First-principles data

PBE+D3(BJ) gives a two-dimensional crystal of ordered AlTe0.5Se0.5 (two monolayers in the same orientation, selenium above aluminum) (remark: doubtful) an ionization potential of 5.08 eV.